Task: estimate the r2SCAN+rVV10 result for a shorted MFM stack of RuAl(110)/o-Hf₀.₅Zr₀.₅O₂(001) (Pca21)/RuAl(110) (8 cation planes thick, ordered alloy, CsCl-type RuAl strained to fit the film, abrupt single-domain model, polarization counted from cubic fluorite, with 1 O added for each outermost cation at its top interface, polarized away from the top interface, at the interface that the polarization points toward) (remark: not checked against measurements; an electrode reconstructed; the film reconstructed here).
Answer: density of atomic contacts across the interface between film-side Zr and electrode-side Al 6.3 per nm², d_min(Zr_film–Al_electrode) 2.81 Å, mean contact distance between the film's zirconium and the electrode's aluminum atoms 3.04 Å, density of atomic contacts across the interface between film-side Hf and electrode-side Al 6.3 per nm², d_min(Hf_film–Al_electrode) 2.82 Å and mean contact distance between the film's hafnium and the electrode's aluminum atoms 3.20 Å